Simulation summary

[r2SCAN+rVV10 shifted to the HSE06 gap] cubic Sr3SbCl3 [Pm-3m]: linear absorption coefficient (direct transitions, 589 nm) = 0.00 per μm, theoretical maximum power conversion efficiency of a 0.5 μm thick solar cell from direct absorption = 14.2 %